1. 4H-silicon carbide, Mg_Si–C_i pair, Si_k site, net magnetic moment 0 μB when the charge is 0 and 1 μB when it is -1: HSE06 (remark: other motions may carry the capture; such barriers missed their lab check, and real ones can be far lower) Marcus capture barrier (electron capture at charge 0) 0.09 eV
2. β-Ga2O3 in C2/m, Zr on Ga's site next to a vacancy of Ga, on the Ga site with 4 O neighbours at a mean 1.84 Å and the Ga site with 4 O neighbours at a mean 1.84 Å, net spin 2 μB at charge +2 and 1 μB at charge +1: DD-r2SCAN (remark: the same atoms are lower as another defect; one charge is never the lowest (negative U); the pair isn't bound at some charges; the carrier changes its orbital on the way; one vibration describes it poorly; such barriers missed their lab check, and real ones can be far lower) Marcus capture barrier (electron capture at charge +2) 0.24 eV
3. α-quartz SiO2 in P3221, Al on Si's site next to interstitial H, net spin 1 μB at charge +1 and 0 μB at charge 0: DD-r2SCAN (remark: such barriers missed their lab check, and real ones can be far lower) Marcus capture barrier (hole capture at charge 0) 0.01 eV
4. monoclinic zirconia, Fe_Zr defect, total spin moment of 5 μB in the -1 charge state and 4 μB in the -2 charge state: r²SCAN (remark: such barriers missed their lab check, and real ones can be far lower) Marcus capture barrier (electron capture at charge -1) 0.03 eV
5. monoclinic HfO2 in P21/c, W on Hf's site next to interstitial H, net spin 2 μB at charge +1 and 1 μB at charge 0, in a metastable form at charge +1: r²SCAN (remark: the spin is unsure; a lower electronic state was found; the carrier changes its orbital on the way; one vibration describes it poorly; the host also self-traps holes; from an extrapolated curve; such barriers missed their lab check, and real ones can be far lower) Marcus capture barrier (hole capture at charge 0) 0.01 eV
6. bixbyite In2O3 in Ia-3, Mg on In's site next to a vacancy of O, on the In site with 6 O neighbours at a mean 2.19 Å, net spin 1 μB at charge +2 and 0 μB at charge +1, in a metastable form at charge +1: HISS (remark: from an extrapolated curve; such barriers missed their lab check, and real ones can be far lower) Marcus capture barrier (electron capture at charge +2) 0.39 eV
7. diamond cubic Si in Fd-3m, B on Si's site next to interstitial Fe, net spin 4 μB at charge +1 and 3 μB at charge 0: HSE06 (remark: the carrier changes its orbital on the way; such barriers missed their lab check, and real ones can be far lower) Marcus capture barrier (electron capture at charge +1) 2.40 eV, Marcus capture barrier (hole capture at charge 0) 0.00 eV
8. zinc-blende GaP in F-43m, vacancy of P, net spin 0 μB at charge +1 and 1 μB at charge 0: HISS (remark: one charge is never the lowest (negative U); the carrier moves to other atoms on the way, and a lower barrier may exist; one vibration describes it poorly; such barriers missed their lab check, and real ones can be far lower) Marcus capture barrier (hole capture at charge 0) 0.82 eV
9. ordered Hf0.5Zr0.5O2 in Pc, Mg_Hf–V_O pair, O position, neighbour shell 2 Hf + 1 Zr averaging 2.11 Å, spin moment 0 μB at q = 0, 1 μB at q = -1: HSE06 (remark: the host also self-traps holes; such barriers missed their lab check, and real ones can be far lower) Marcus capture barrier (hole capture at charge -1) 2.50 eV